{"compound": "In2Ga3PAs4", "space_group": "Imm2", "system": "(010) surface, 10.2 Å film", "method": "DFT (PBEsol)", "valence band maximum below the vacuum level [eV]": 4.94}